Simulation summary

amorphous Ga-Zn mixed oxide with a molar Ga-to-Zn ratio of 1:2, O atom (neighbours Ga at 1.83 Å (which has 4 O), Ga at 1.84 Å (4 O), Zn at 2.13 Å (4 O); 3.5 Å from the defect) at an O vacancy (charge +2; the missing O was bonded to 1 Ga and 2 Zn; nearest metals Ga at 1.9 Å, Zn at 2.6 Å, Zn at 3.0 Å, Ga at 3.0 Å and Zn at 3.6 Å), 1 eV broadening, energy scale calibrated to ZnO's measured peak by LAK with a full core hole on r2SCAN geometries (remark: not checked against measurements; a learned potential made the glass) → O K-edge σ_abs at peak 1 of 4 0.98 Mb, O K-edge XAS intensity at the top of peak 2 of 4 (as a cross section) 0.98 Mb, σ_peak (O K-edge XAS, peak 3 of 4) 0.49 Mb, O K-edge NEXAFS peak height (absolute cross section, 4th of 4 peaks) 0.48 Mb
a-InGaZnO (In:Ga:Zn = 1:2:1), O atom (neighbours Ga at 1.85 Å (which has 5 O), Ga at 1.87 Å (5 O), In at 2.11 Å (6 O)), defect-free, quenched sample 7, 1 eV broadening, energy scale calibrated to ZnO's measured peak by r2SCAN with a full core hole (remark: not checked against measurements; a learned potential made the glass) → O K-edge σ_abs at peak 1 of 3 0.98 Mb, O K-edge XAS intensity at the top of peak 2 of 3 (as a cross section) 0.95 Mb, σ_peak (O K-edge XAS, peak 3 of 3) 0.70 Mb